First-principles data

We ran RPBE//rev-vdW-DF2 on Al(C2H5)Cl(ads) → Al(C2H5)(ads) + Cl(ads) on Al-terminated Ni2Al3(10-11) and found that its activation barrier from the adsorbed reactant is 0.00 eV. We ran rev-vdW-DF2 on the reaction Cu(dmap)2* → Cu(CH3N(CH3)CH2C(CH3)O)(dmap)* + H* on Al-terminated θ-CuAl2(001) (dmap: 1-dimethylamino-2-propoxide) (remark: this method missed its lab check; a bond is so stretched that an adsorbate may be little more than its pieces; the barrier may be too low, as DFT didn't follow the whole path; the barrier may be far too high, as the path may not begin at the reactant's lowest pose) and found that its activation barrier from the adsorbed reactant is 1.51 eV. We ran rev-vdW-DF2 on cyclo[C(CF3)CHC(CF3)OSiHO]* + * → cyclo[C(CF3)CHC(CF3)OSiO]* + H* over Cu(111) (remark: this method missed its lab check) and found that its activation barrier from the adsorbed reactant is 0.52 eV. We ran r2SCAN+rVV10//rev-vdW-DF2 on the reaction SiH2Cl2* → SiHCl2* + H* on Si-terminated MnP-type RhSi(011) (axes b < a < c) precovered with 4.4 CH2CHCH2 per nm² (1.58 nm² cell) (remark: the same calculation in rev-vdW-DF2 missed its lab check on clean surfaces' barriers; the layer rearranges into a higher form than its reference, and a lower one may exist; DFT didn't follow the whole path) and found that its activation barrier from the adsorbed reactant is 1.12 eV, its reverse activation barrier from the separately adsorbed products is 1.80 eV, its energy of the transition state relative to the gas-phase reactant is 0.74 eV and its energy of the transition state less that on the clean surface, both relative to the gas is 1.28 eV. We ran RPBE//rev-vdW-DF2 on Hf(NH)F* dissociation to HfNF* + H* on the HfN(100) surface exposing both Hf and N (remark: the barrier may be too low, as DFT didn't follow the whole path) and found that its activation barrier from the adsorbed reactant is 1.21 eV. We ran rev-vdW-DF2 on the reaction Ni(CO)4* → Ni(CO)3* + CO* on Ni-terminated δ-Ni2Si(100) (axes b < a < c) precovered with 3.8 CO per nm² (1.05 nm² cell) (remark: this method missed its lab check on clean surfaces' barriers; the layer rearranges into a higher form than its reference, and a lower one may exist; it may split as it lands; only an estimate, as no saddle converged) and found that its activation barrier from the adsorbed reactant is 0.07 eV. When the reaction Sc(Me-amd)3* → Sc(CH3NC(CH3)NCH2)(Me-amd)2* + H* on Al/Sc-terminated Al3Sc(111) precovered with 2.0 Me-amd per nm² (2.03 nm² cell, Me-amd: N,N'-dimethylacetamidinate) is calculated with r2SCAN+rVV10//rev-vdW-DF2 (remark: the same calculation in rev-vdW-DF2 missed its lab check on clean surfaces' barriers; the layer rearranges into a higher form than its reference, and a lower one may exist), the activation barrier from the adsorbed reactant is 1.19 eV. When the SiH3N(CH3)2* → SiH2N(CH3)2* + H* reaction on PF3-precovered (3.1 PF3/nm²) RuSi(110) of CsCl type with Ru/Si termination (0.97 nm² cell) is calculated with r2SCAN+rVV10//rev-vdW-DF2 (remark: the same calculation in rev-vdW-DF2 missed its lab check on clean surfaces' barriers), the activation barrier from the adsorbed reactant is 0.28 eV, the energy of the transition state relative to the gas-phase reactant is -1.44 eV and the energy of the transition state less that on the clean surface, both relative to the gas is 0.71 eV. When scission of a ring bond in cyclo[C(CH3)(O)CHCHCHCH]*, yielding CH3C(O)CHCHCHCH*, on Pt(111) is calculated with r2SCAN+rVV10//rev-vdW-DF2 (remark: the same calculation in rev-vdW-DF2 missed its lab check), the activation barrier from the adsorbed reactant is 0.89 eV. We ran optB88-vdW//rev-vdW-DF2 on RuO4(ads) → RuO3(ads) + O(ads) on Ru(10-15) at a H precoverage of 14.8 nm⁻² (1.35 nm² cell) (remark: the same calculation in rev-vdW-DF2 missed its lab check on clean surfaces' barriers; the layer rearranges into a higher form than its reference, and a lower one may exist; the layer has a lower arrangement that the search missed; further bonds break past the saddle) and found that its activation barrier from the adsorbed reactant is 0.32 eV. We ran r2SCAN+rVV10//rev-vdW-DF2 on the reaction SiI2N(CH3)2* → N(CH3)2* + SiI2* on Si/Ti-terminated C54-TiSi2(131) (axes a < b < c) (remark: the same calculation in rev-vdW-DF2 missed its lab check; an adsorbate has partly split; further bonds break past the saddle) and found that its activation barrier from the adsorbed reactant is 0.81 eV. We ran optB88-vdW//rev-vdW-DF2 on the reaction AlH(Me-amd)* → Al(Me-amd)* + H* on Al/Ru-terminated RuAl(110) (Me-amd: N,N'-dimethylacetamidinate) (remark: the same calculation in rev-vdW-DF2 missed its lab check; the top lies below the separated reactants or products) and found that its activation barrier from the adsorbed reactant is 0.11 eV.